First-principles data

Calculations on C8H4N2S2 (P21/c) (at 6 GPa) with SG4 (remark: doubtful) yield a conduction-band effective mass of 3.69 m₀.
With PBEsol, we obtain for Ta2HfSiC4 (P3m1, No. 156) a formation enthalpy of -0.01 eV per atom.
With vdW-DF3-opt2, we obtain for the barium tantalum oxide BaTa4O6 (P4/mmm, No. 123) an average volume per atom of 13.0 Å3/atom.
Calculations on MoRb2OCl5 (I4mm, No. 107) (+2% biaxial strain in the (110) plane) with DD-r²SCANH yield a largest atomic spin magnetic moment of 0.942 μB.
Calculations on Cd3Hg2ZnTe6 (P3m1) (+0.8% biaxial strain in the (0001) plane) with Hartree-Fock yield a calculated energy gap of 6.35 eV.
With SevenNet-l3i5 (machine-learned potential), we obtain for the hafnium silver zinc fluoride Hf2Ag2ZnF14 (C2/m, No. 12) a compression modulus of 72 GPa.
Calculations on ordered Cd0.5Zn0.5Te (Pna21, No. 33) with PBE0 yield a calculated minimum vertical band gap of 2.445 eV.
With HSE06, we obtain for ordered Cd0.2Mg0.8S0.6Te0.4 (Imm2, No. 44) a calculated energy gap of 2.25 eV.
With r2SCAN, we obtain for the manganese nitride MnN (I4/mmm, No. 139) an electronic density of states near the Fermi level (within about 0.4 eV) of 0.301 states/eV per atom, a largest atomic spin magnetic moment of 3.447 μB and an element-resolved orbital moment for the most magnetic element of -0.005 μB. Experiment gives MnN (θ, tetragonally distorted rocksalt, I4/mmm) an ordered moment of 3.3 μB (for Mn, 298 K, neutron powder diffraction).
With PBEsol, we obtain for LiZn2GaS4 (I-42m) (-0.8% biaxial strain in the (100) plane) an energy relative to the unstrained structure of 0.783 meV/atom and a mean biaxial stress (tension positive) of -0.640 GPa.
Calculations on U3As4 (I-43d) with PBEsol yield a net spin moment of 0.84 μ_B/atom. Measurements on it find a saturation moment per atom of 0.733 μB (Th3P4 type).
Calculations on the copper zinc tin sulfide Cu2ZnSnS4 (I-4, No. 82) with r2SCAN yield a calculated energy gap of 0.51 eV.